Computed values

| compound | space group | case | theory | CBM depth below vacuum [eV] |
|---|---|---|---|---|
| MgY2CoO6(11-20) surface | R-3 | 5.4 Å slab | DFT-HSE06 | 4.60 |
| Rb2N3I(100) surface | P4/mbm | 12.4 Å slab | DFT-HSE06 | 1.14 |
| TiSi2C3 | P3m1 | (11-20) surface, 7.8 Å film | DFT-r2SCAN | 3.91 |
| ZnHfN2(11-20) surface | P3m1 | 4.8 Å slab | DFT-PBEsol | 2.55 |